La$_9$Mg$_5$Ni$_4$ [P4/mmm, No. 123]
functional: DFT-r2SCAN
ε$_1$ at 633 nm: -5.5
imaginary relative permittivity (2nk) at 633 nm: 17

WPt$_9$Ga$_2$ [P4/mmm, No. 123]
functional: DFT-r2SCAN
ε$_1$ at 633 nm: 13
imaginary relative permittivity (2nk) at 633 nm: 38

Ca$_3$Cu$_4$Si$_4$ [Immm, No. 71]
functional: DFT-r2SCAN
ε$_1$ at 633 nm: 4.5
imaginary relative permittivity (2nk) at 633 nm: 9.3

Ca$_2$Ni$_2$In [C2/c, No. 15]
functional: DFT-r2SCAN
ε$_1$ at 633 nm: -7.3
imaginary relative permittivity (2nk) at 633 nm: 16

Ta$_3$Pt$_4$ [I4/mmm, No. 139]
functional: DFT-r2SCAN
ε$_1$ at 633 nm: 11
imaginary relative permittivity (2nk) at 633 nm: 17

Sr$_3$Pt$_3$Ga$_8$ [C2/m, No. 12]
functional: DFT-r2SCAN
ε$_1$ at 633 nm: -4.4
imaginary relative permittivity (2nk) at 633 nm: 24

Y5AsSe5 [C2/m]
functional: r²SCAN+rVV10
ε$_1$ at 633 nm: 2.9
imaginary relative permittivity (2nk) at 633 nm: 0.89

Sc$_2$GaAlC [P4/mmm, No. 123]
functional: DFT-r2SCAN
ε$_1$ at 633 nm: 1.5
imaginary relative permittivity (2nk) at 633 nm: 21

In$_3$Te$_4$ [R-3m, No. 166]
functional: r²SCAN+rVV10
ε$_1$ at 633 nm: 9.9
imaginary relative permittivity (2nk) at 633 nm: 14

Ag$_3$AlSn [P2$_1$/m, No. 11]
functional: DFT-r2SCAN
ε$_1$ at 633 nm: -18
imaginary relative permittivity (2nk) at 633 nm: 21

Zr2Ni4ZnAl [P-3m1]
functional: DFT-r2SCAN
ε$_1$ at 633 nm: 1.4
imaginary relative permittivity (2nk) at 633 nm: 14

Y$_2$Mg$_3$Cu [R-3m, No. 166]
functional: DFT-r2SCAN
ε$_1$ at 633 nm: -8.7
imaginary relative permittivity (2nk) at 633 nm: 9.4